Simulation summary

Ni13ZnGe8 (P3121, No. 152)
functional: DFT (r2SCAN)
compression modulus: 176 GPa

NiRuGa2 (P4/mmm)
functional: DFT (r2SCAN)
compression modulus: 203 GPa

Ba7Sr8BiO2(O2)15 (P1, No. 1)
functional: DFT (r2SCAN)
compression modulus: 66 GPa

SrHgPb (P63mc, No. 186)
functional: r2SCAN+rVV10
compression modulus: 42 GPa